Simulation summary

At the LAK ΔSCF on r2SCAN geometries level, an O atom (bonded to 1 Si at 1.64 Å and 2 Ru at 2.17 to 2.24 Å; 1.7 Å into the amorphous SiO2 from the electrode's outer plane) in a stack of a-SiO2 between two Ru(0001) contacts (1.1 extra O/nm²) (remark: atoms' shifts narrowly missed their lab check; one small model of the interface; the shift's zero is unsure by a few tenths of an eV) shows an O 1s core-level shift with respect to the mean binding energy in a-SiO2 3–5.5 Å from the metal of -1.92 eV.
According to a mean-field microkinetic model on r2SCAN+rVV10//rev-vdW-DF2 (worse than guessing on published processes), plasma-free ALD of Rh metal on Rh(111) with [RhCl(PF3)2]2 and CH3CH(CH3)OH (doses: 10 Pa for 2 s then 100 Pa for 10 s, with 5 s purges) (remark: this model missed its lab check; the slab's lower magnetic state isn't used; no growth of Rh; that may be false, as this functional puts deposition too far uphill) has a net per-cycle Rh growth at 100 °C of 0.00 atoms/nm², a net per-cycle Rh growth at 200 °C of 0.00 atoms/nm² and a net per-cycle Rh growth at 300 °C of 0.00 atoms/nm².